- Sn<sub>2</sub>Fe<sub>3</sub>Nb<sub>2</sub> [R3m], fixed Nb<sub>2</sub>Ru<sub>3</sub>Sn<sub>2</sub> cell: HSE06 calculated band gap E<sub>g</sub> 1.2 eV
- YAuS2 [P2/m]: HSE06 mean atomic volume 24 Å^3/atom
- Ga<sub>3</sub>B<sub>2</sub>P<sub>3</sub>Sb<sub>2</sub> [R3m], (0001) biaxial strain, ε = -0.5%: PET-OMAD-S (machine-learned potential) mean atomic volume 19 Å^3/atom
- Rh<sub>9</sub>V<sub>2</sub>Hf [P-3m1], (0001) plane strained biaxially by +1.6%, remaining dimensions unchanged: PBEsol (remark: without LO-TO splitting) highest phonon wavenumber at q = 0 (without LO–TO splitting) 253 1/cm
- GaAgPdCa [R3m]: PBEsol (remark: without LO-TO splitting) highest phonon wavenumber at q = 0 (without LO–TO splitting) 202 1/cm
- ordered In<sub>0.5</sub>Al<sub>0.25</sub>Ga<sub>0.25</sub>S [Cm]: OFR2 calculated band gap E<sub>g</sub> 1.0 eV
- ordered Mg<sub>0.5</sub>Cd<sub>0.5</sub>RhN [P4/mmm]: HSE12s calculated band gap E<sub>g</sub> 0.0 eV
- TaVCB [P-6m2]: MACE-MPA-0 (machine-learned potential) mean atomic volume 13 Å^3/atom
- ErVO4 [I41/a]: PBEsol largest atomic spin magnetic moment 2.883 μB
- ordered PbBrI<sub>0.5</sub>Cl<sub>0.5</sub> [Pm]: rSCAN (remark: doubtful: it includes the strain energy of another functional's geometry) mixing enthalpy with respect to P21/m PbBrI and P21/m PbBrCl 17.87 meV/atom
- Lu2NS [R3m], on the lattice of Sc2NS: r2SCAN ρλ figure of merit for basal-plane transport 12.42 10⁻¹⁶ Ω m², c-axis resistivity–mean free path product 44.09 10⁻¹⁶ Ω m²
- MgAg2Zn3 [P6/mmm]: mBEEF electronic DOS in a window of about ±0.2 eV centered on the Fermi energy 0.278 states/eV per atom
- Y2PtSi [Amm2]: PBEsol ν (Hill average) 0.316, longitudinal sound speed in the polycrystalline material 4.494 km s⁻¹, transverse sound velocity v<sub>t</sub> of the polycrystalline aggregate 2.332 km s⁻¹, Debye temperature from elastic wave velocities 278.9 K
- HgNi [Pm-3m], -0.75% biaxial strain in the (001) plane: vdW-DF2 electronic DOS in a window of about ±0.2 eV centered on the Fermi energy 0.728 states/eV per atom, mean carrier speed at the Fermi energy 4.762 10⁵ m/s, E(ε) − E(0) 0.092 meV/atom, average in-plane stress (σ<sub>xx</sub> + σ<sub>yy</sub>)/2 (tensile > 0) -0.155 GPa
- FeNaO<sub>3</sub> [R-3]: LDA largest atomic spin magnetic moment 2.224 μB
- PbSnHf<sub>2</sub>O<sub>8</sub> [C2]: SOGGA average high-frequency dielectric constant 5.719, directionally averaged long-wavelength refractive index 2.392
- PbSrBa<sub>2</sub>Se<sub>4</sub> [P2/m], (001) plane strained biaxially by +2.25%, remaining dimensions unchanged: WC calculated minimum direct band gap 2.137 eV
- ordered MgS<sub>0.5</sub>Te<sub>0.5</sub> [R3m]: HSE12 calculated minimum direct band gap 2.590 eV
- ZnMnNiY [R3m]: r2SCAN (remark: without LO-TO splitting) highest phonon wavenumber at q = 0 (without LO–TO splitting) 250 1/cm
- B<sub>3</sub>Al<sub>2</sub>As<sub>4</sub>Sb [R3m]: HSE06 mean atomic volume 18 Å^3/atom
- RhTeS<sub>2</sub> [C2/m], (001) plane strained biaxially by +2.4%, remaining dimensions unchanged: r2SCAN mean nearest-neighbor separation 2.474 Å, shortest Rh–neighbor distance in the first coordination shell 2.404 Å, longest Rh–neighbour distance in the first coordination sphere 2.407 Å
- AuAg<sub>2</sub>Na<sub>3</sub>F<sub>6</sub> [C2/m], (001) plane strained biaxially by +1.6%, remaining dimensions unchanged: r2SCANh calculated minimum direct band gap 3.247 eV
- ordered Ti<sub>2</sub>In<sub>0.5</sub>Al<sub>0.5</sub>C [P-6m2]: HSE06 electronic DOS in a window of about ±0.2 eV centered on the Fermi energy 0.233 states/eV per atom
- NiRhSi<sub>4</sub> [R-3m]: PBEsol intrinsic resistivity at 300 K 14 μΩ cm